First-principles data

the conversion of adsorbed Ru(acac)3 into adsorbed Ru(acac)2 plus adsorbed acac on Ru(101̄5) covered beforehand with 5.9 CO per nm² (1.69 nm² cell, acac: acetylacetonate) was studied in harmonic transition-state theory on optB88-vdW//rev-vdW-DF2 (remark: the same calculation in rev-vdW-DF2 missed its lab check on clean surfaces' barriers; may be too fast, as any rise to the separated fragments isn't counted), where its log10(k_f/s⁻¹) at 200 °C equals 11.1, its log10(k_f/s⁻¹) at 300 °C equals 11.5 and its log10(k_f/s⁻¹) at 400 °C equals 11.8.
Within harmonic transition-state theory on optB88-vdW//rev-vdW-DF2, the reaction Rh(acac)(cod)* → Rh(CH3C(O)CHC(CH2)O)(cod)* + H* on Rh(211) (acac: acetylacetonate, cod: 1,5-cyclooctadiene) (remark: the same calculation in rev-vdW-DF2 missed its lab check on barriers) is found to have a log10(k_f/s⁻¹) at 200 °C of 8.6, a log10(k_f/s⁻¹) at 300 °C of 9.3, a log10(k_f/s⁻¹) at 400 °C of 9.8 and a log₁₀(k_−1/s⁻¹), reverse step, per site with θ = 1 for each reacting adsorbate, T = 300 °C of 4.8.
the loss of one H atom from adsorbed HCOOH to the Mo(110) surface, leaving COOH* and H*, at a CH₂CHCHCH₂ precoverage of 1.8 per nm² (in-plane cell area 1.12 nm²) was studied in harmonic transition-state theory on rev-vdW-DF2 (remark: this method missed its lab check on clean surfaces' barriers; the layer has a lower arrangement that the search missed; the barrier may be too high, as the path starts above the reactants' lowest state), where its log10(k_f/s⁻¹) at 200 °C equals 11.3, its log10(k_f/s⁻¹) at 300 °C equals 11.7, its log10(k_f/s⁻¹) at 400 °C equals 12.0 and its log₁₀(k_−1/s⁻¹), reverse step, per site with θ = 1 for each reacting adsorbate, T = 300 °C equals 4.4.